Computed values

| Compound | Space group | Method | Remark | E$_{form}$ [eV per atom] | experiment |
|---|---|---|---|---|---|
| yttrium zirconium boride (YZrB$_{4}$) | P6/mmm | PET-OMAD-S (machine-learned potential) | - | -0.88 | - |
| La2TaNb3Co4 | C222 | PET-OMat-S (machine-learned potential) | - | -0.06 | - |
| intermetallic NbNi$_{3}$Al$_{4}$ | Pm | HSE06 hybrid DFT | - | -0.46 | - |
| ZnWN2 | P63/mmc | DFT (PBEsol) | - | -0.42 | - |
| platinum silicide (Pt$_{3}$Si) | Pm$\bar{3}$m | DFT (PBEsol) | - | -0.37 | Pt3Si (phase not stated): formation enthalpy -211 kJ/mol (298 K) |
| magnesium hafnium carbide (MgHf$_{2}$C) | R3m | DFT-LDA | doubtful: it includes the strain energy of another functional's geometry | -0.51 | - |
| intermetallic YZnGa$_{5}$ | P4/mmm | BEEF-vdW | - | -0.25 | - |
| intermetallic ZrVCo | Imma | TPSS | doubtful: it includes the strain energy of another functional's geometry | -0.24 | - |
| strontium nickel copper phosphide (Sr$_{2}$NiCuP$_{2}$) | P$\bar{6}$m2 | r2SCAN meta-GGA | - | -0.95 | - |
| magnesium aluminum oxide (MgAl$_{3}$O) | Pm$\bar{3}$m | r2SCAN+rVV10 | - | -0.25 | - |
| SrCd4Se2S3 | Immm | DFT (PBEsol) | - | -0.81 | - |
| hafnium tantalum nitride (HfTaN$_{2}$) | P6$_{3}$/mmc | HSE06 hybrid DFT | doubtful: it includes the strain energy of another functional's geometry | -1.37 | - |
| Sc3AgGa5 | P-62m | r2SCAN meta-GGA | - | -0.59 | - |
| Mg2Nb2O7 | C2/m | HSE06 hybrid DFT | - | -2.80 | - |
| silver barium bromide (AgBa$_{2}$Br$_{5}$) | C2/c | r2SCAN meta-GGA | - | -2.14 | - |
| Ti$_{4}$CN$_{3}$ | Pmmm | PET-OMAD-S (machine-learned potential) | - | -1.74 | - |